Within r2SCAN, ScCoIrSi<sub>2</sub> (No. 119) is found to have a volume-normalised absorption cross-section of a small spherical particle in water over 400–700 nm of 17 μm²/μm³ and a volume-normalised absorption cross-section of a small spherical particle in water over 700–1350 nm of 5.4 μm²/μm³.